Formula, Symmetry, System, Functional, Surface energy [J/m2]
InCrF6, R-3, "(10-14) surface, ending in F over F and InCrF2", r2SCAN+U, 1.07
CrSnO4, P21/c, "(010) surface, ending in O over O and CrSn", DFT-r2SCAN, 1.24